Simulation summary

We ran DFT-PBEsol on cubic RbAu (rubidium auride) [Fm-3m] (fixed CsAu cell) and found that its calculated smallest direct gap is 2.247 eV. When rhombohedral Y2GaC [R-3m] is calculated with PET-OMat-S (machine-learned potential), the shear modulus (Hill average) is 40.37 GPa, the Young's modulus (Hill average) is 100.3 GPa, the elastic constant C11 is 138.3 GPa, the elastic constant C12 is 38.66 GPa, the elastic constant C13 is 30.89 GPa and the elastic constant C33 is 110.4 GPa.